MACE-MPA-0 (machine-learned potential) predicts that Li replacing Ni in tetragonal MnPdNiAu intermetallic (I-4m2, No. 119) (1/8 substitution) has a substitution energy of -1.0 eV.
r2SCAN+rVV10 predicts that Fe replacing Ir in L10 IrV (1/16 substitution) has a substitution energy of 1.7 eV.
MACE-MPA-0 (machine-learned potential) predicts that In replacing Al in cubic W3Al intermetallic (Pm-3n, No. 223) (1/8 substitution) has a substitution energy of 2.1 eV.
r2SCAN+D3(BJ)+SOC gives P replacing As (site 5 of 6) in triclinic AlGa2B3As6 (P1, No. 1) (1/24 substitution) (remark: doubtful: it includes the strain energy of another functional's geometry) a substitution energy of -0.3 eV.
mBEEF predicts that W replacing Mo in hexagonal titanium molybdenum aluminum nitride (TiMoAlN) (P6_3mc, No. 186) (1/8 substitution) (remark: doubtful: it includes the strain energy of another functional's geometry) has a substitution energy of 0.5 eV.
r2SCAN+SOC gives Cd replacing Mg in tetragonal Mg2TaPd9 intermetallic (P4/mmm, No. 123) (1/8 substitution) (remark: doubtful: it includes the strain energy of another functional's geometry) a substitution energy of 0.7 eV.
DFT-LDA predicts that Bi substituting for Pb (site 1 of 5) in Pb5Sn2S5Se2 (Cm) (1 in 15) (remark: doubtful: it includes the strain energy of another functional's geometry) has a substitution energy of 0.9 eV.
DFT-LDA gives In replacing Ge (site 1 of 3) in monoclinic Ge3Si2 (C2/c, No. 15) (1/18 substitution) (remark: doubtful: it includes the strain energy of another functional's geometry) a substitution energy of 0.9 eV.
HSE06 hybrid DFT gives Ge replacing Al (next to 6 Al, 2 Cu, 1 Mo and 3 W) in tetragonal W3MoCu2Al10 intermetallic (P4/mmm, No. 123) (1/20 substitution) a substitution energy of 0.8 eV.
HSE06 hybrid DFT predicts that Si replacing C in tetragonal potassium carbide (KC) (I4_1/acd, No. 142) (1/16 substitution) has a substitution energy of 1.6 eV.
DFT (PBEsol) predicts that Pb replacing Bi in cubic NaBi2 intermetallic (Fd-3m, No. 227) (1/16 substitution) (remark: doubtful) has a substitution energy of 0.3 eV.
DFT (PBEsol) predicts that Bi replacing Te in orthorhombic cesium manganese telluride (Cs2Mn3Te4) (Ibam, No. 72) (1/16 substitution) (remark: not the ground state; doubtful: it relaxed to a cell whose proportions differ from the given one's by over 8%) has a substitution energy of 1.5 eV.